Calculated properties

According to revPBE+D3, S3 Sn1 Zn1 in R3c (remark: doubtful: it includes the strain energy of another functional's geometry) has a relative energy E_rel (reference: P3m1 structure) of 4.48 meV atom⁻¹. At the PBEsol level, ordered Ba2Zr0.5Ti0.5SnO6 in I4/mmm (remark: doubtful) shows a hole effective mass (harmonic mean over directions) of 1.219 m_0.